Simulation summary

Q: What does r²SCAN give for an In atom (bonded to 6 O; to 5 O without the defect; 2.57 Å from the defect) at interstitial H (charge +1; as a hydroxyl; nearest metals Ga at 2.5 Å, In at 2.6 Å, Ga at 2.6 Å, In at 2.6 Å and Ga at 2.7 Å) in amorphous In-Ga-O with In:Ga = 1:5 (remark: not checked against measurements; a learned potential made the glass; without the cell's charged background, about 0.2 eV higher per unit of positive charge; with the core hole its sign may differ)?
A: The initial-state In 1s binding-energy shift (relative to its element's mean in the defect-free film) is 0.12 eV and the initial-state In 1s binding-energy shift (relative to the same atom without the defect) is 0.21 eV.

Task: estimate the PBEsol at r2SCAN's lattice result for a S_O center in α-aluminum(III) oxide (charge state 0, C2 symmetry).
Answer: mean distance from S to 2 Al neighbours (for the defect's S) 2.090 Å

Task: estimate the r2SCAN+rVV10 result for the reaction La* + HfCl4(g) → [1 Hf in La's place, with 1 Cl adsorbed]* + LaCl3(g) at a top La atom (originally bonded to 6 O) on bare (0001) surface of hexagonal La2O3 (1.20 nm² supercell) (remark: not checked against measurements).
Answer: reaction energy of the conversion -0.73 eV

Q: What does HSE06 give for a nearest-neighbor Mg_Zr–Cl_O pair in monoclinic zirconium(IV) oxide [P21/c, No. 14] (charge 0, spin 1/2, on the O site with 3 Zr at a mean 2.09 Å, about C1 symmetry, nucleus: O with 3 Zr at 2.06 to 2.17 Å, 2.56 Å from the atom with the most spin) (remark: this charge is never the stable one)?
A: The isotropic ¹⁷O hyperfine coupling a is -14.5 MHz, the axial ¹⁷O hyperfine coupling b (A∥ = a + 2b) is -13.8 MHz, the net spin on the atom (in its Voronoi cell) is 0.079 electrons, the net s spin on the atom (in its PAW sphere) is 0.002 electrons and the net p spin on the atom (in its PAW sphere) is 0.071 electrons.

Q: What does HSE06 on r2SCAN geometries give for an O atom (bonded to 2 In and 1 Ga at 1.85 to 2.16 Å) in a-In–Ga–Zn–O with cation ratio In:Ga:Zn = 2:1:2 (defect-free quenched configuration #6) (remark: such values missed their lab check; a learned potential made the glass)?
A: The quadrupole coupling C_Q of ¹⁷O is 4.84 MHz.

Task: estimate the r²SCAN result for a Ga atom (bonded to 5 O; to 4 O without the defect; 3.97 Å from the defect) at interstitial H (charge -1; as a hydroxyl; nearest metals In at 2.4 Å, Ga at 2.5 Å, In at 2.8 Å, In at 2.8 Å and In at 3.2 Å) in a-In–Ga–Zn–O with cation ratio In:Ga:Zn = 2:1:1 (remark: not checked against measurements; a learned potential made the glass; it may ionize in a larger cell; metals trap two of the electrons, and in HSE06 such forms are almost never as stable as charge +1; includes a lasting rearrangement of the glass; without the cell's charged background, about 0.2 eV higher per unit of positive charge; with the core hole its sign may differ).
Answer: initial-state Ga 1s binding-energy shift (relative to its element's mean in the defect-free film) 0.02 eV and initial-state Ga 1s binding-energy shift (relative to the same atom without the defect) -0.10 eV

Task: estimate the collision-limit rate theory on ωB97M-V//ωB97X-D3(BJ) result for the gas-phase protolysis Ni(tmeda)Cl2 + (CH3)2NNH2 → Ni(CH3N(CH3)NH)(tmeda)Cl + HCl (tmeda: tetramethylethylenediamine) (remark: this method missed its lab check on rates; no saddle was found, and the real rate may be far lower; a ground state's spin is unsure).
Answer: log10 of an upper bound on the rate constant in cm³ molecule⁻¹ s⁻¹ (100 °C, high-pressure limit) -29.2, log10 of an upper bound on the rate constant in cm³ molecule⁻¹ s⁻¹ (200 °C, high-pressure limit) -25.4, log10 of an upper bound on the rate constant in cm³ molecule⁻¹ s⁻¹ (300 °C, high-pressure limit) -22.9 and log10 of an upper bound on the rate constant in cm³ molecule⁻¹ s⁻¹ (400 °C, high-pressure limit) -21.1

Q: What does HSE06 give for a nearest-neighbor V_O–Si_Hf pair in monoclinic hafnium(IV) oxide [P21/c, No. 14] (O site surrounded by 3 Hf atoms averaging 2.08 Å away, m_tot(q = +1) = 1 μB, m_tot(q = 0) = 0 μB, q = +1 not in its ground-state configuration) (remark: one charge is never the lowest (negative U); the host also self-traps holes; such values missed their lab check)?
A: The emission width at 0 K (hole capture at charge 0) is 0.56 eV.

Q: What does r²SCAN give for an O atom (bonded to 2 Ga and 2 Zn; 2.48 Å from the defect) at an O vacancy (charge 0; the missing O was bonded to 2 Ga and 1 Zn; nearest metals Ga at 1.2 Å, Ga at 1.7 Å, Zn at 2.7 Å, Ga at 3.1 Å and Zn at 3.3 Å) in amorphous Ga-Zn oxide (Ga:Zn = 1:1) (remark: not checked against measurements; a learned potential made the glass; with the core hole its sign may differ)?
A: The initial-state O 1s binding-energy shift (relative to its element's mean in the defect-free film) is 0.50 eV and the initial-state O 1s binding-energy shift (relative to the same atom without the defect) is 0.16 eV.

Task: estimate the PBEsol result for P21/c Hf0.5Zr0.5O2 with 12.5% of the cations replaced by Y and 6.25% by Mo (fully relaxed Hf13Zr13Y4Mo2O64 supercell, one special quasi-random structure) (remark: not checked against measurements).
Answer: energy relative to the polar Pca21 phase -41.6 meV per formula unit

Q: What does r2SCAN+rVV10 give for bilayer MgCl2 (parallel, AbC BcA stacking) (registry given bottom first, anions in caps) (remark: not checked against measurements; the conduction edge is a shallow state that may depend on the vacuum's width)?
A: The conduction band minimum relative to the vacuum above (at Γ) is -1.756 eV, the share of the conduction band minimum on layer 1 from the bottom is 50 % and the share of the conduction band minimum on layer 2 from the bottom is 50 %.

Q: What does PBEsol at r2SCAN's lattice give for a nearest-neighbor Be_i–P_N pair in hexagonal gallium mononitride (Cs-symmetric defect, net charge +2)?
A: The mean distance from Be to 3 N neighbours (for the defect's Be) is 1.716 Å.